Within SevenNet-l3i5 (machine-learned potential), F(S) (site 1 of 4) in Bi₃InS₆ (Cmc2₁) (sublattice concentration 1/24) is found to have a ΔE_sub of -2.43 eV.